Simulation summary

ordered Hf0.5Zr0.5O2 (space group Pc, monoclinic), rhodium replacing hafnium, polar orthorhombic phase, Hf and Zr in alternate (001) planes, charge -3, atom: Zr with 7 O at 2.07 to 2.32 Å and 1 Rh at 2.74 Å, 2.7 Å from the defect / DFT-r2SCAN / Zr Bader charge q (ground state) 2.58 e / Bader charge difference Δq of Zr (defective minus pristine crystal) -0.09 e
hydroxylated monoclinic ZrO2(-111), with 4.5 bridging OH per nm², surface Zr atom (bonded to 6 O, and to F of the adsorbate; 1.6 Å below the adsorbate-free surface's top heavy atom) beside reacted CF3COOH (split into C2F3O2 (on Zr) and H (on O)), coverage 0.75 per nm² / r2SCAN on r2SCAN+rVV10 geometries (remark: other products may be lower) / ground-state q_Bader(Zr) 2.63 e / Zr Bader charge (core-hole state, incl. hole charge) 2.69 e
bare amorphous InGaZnO4 substrate, Zr atom (in C9H17N2Zr; bonded to 2 N and 5 C, and to O of the surface) of reacted ZrCp(NMe2)3 (split into C9H17N2Zr (on O and Zn) and C2H6N (on Ga)), 0.86 nm⁻² coverage / r2SCAN on r2SCAN+rVV10 geometries (remark: one small patch, and a learned potential made the glass; other products may be lower) / ground-state q_Bader(Zr) 2.35 e
a-ZrO2 with Pt(111) top and bottom electrodes, Zr atom (bonded to 6 O at 1.99 to 2.43 Å and 1 Pt at 3.26 Å; 2.9 Å into the amorphous ZrO2 from the electrode's outer plane) in a stack / DFT-r2SCAN (remark: one small model of the interface) / q_Bader(Zr) in the ground state 2.60 e / increase in electron population on the core-hole atom from states within about 1 eV of the Fermi energy 0.20